According to HSE06-D3(BJ)//r²SCAN+rVV10, the etch step Cl2(g) → Cl (on a further H) + Cl (on the site's own Si and its neighbour Si), with the surface's Si-Si (the named bond) and Si-H parted, which frees HCl (the first reaction of Cl2 near the Si-Si chain bond of (*Si)(*SiH)SiCl2; once the site has reacted with 1 HCl) on hydrogen-terminated silicon (110) with one Si-H bond per top-layer atom (in-plane cell area of 1.25 nm²) (remark: not checked against measurements) has an energy change on adsorption of the intact reactant (negative if bound) of -0.26 eV and a product energy relative to the separated reactants of -0.74 eV.

At the r²SCAN+rVV10 level, the ligand transfer F* + NbCl5 → Cl* + NbFCl4, which hands Cl to a top Si atom (originally bonded to 3 O and 1 F) on crystalline SiO2 in the α-cristobalite form, (101) face, with 4.9 F atoms/nm² (cell area 1.63 nm²) (remark: not checked against measurements) shows an energy of adsorption before the reaction step (negative if bound) of -0.48 eV, a ΔE_rxn (separated reactants → separated products) of 0.29 eV, a reaction energy from the separated reactants to the adsorbed products, before desorption of -0.17 eV and an E_des(product) of 0.46 eV.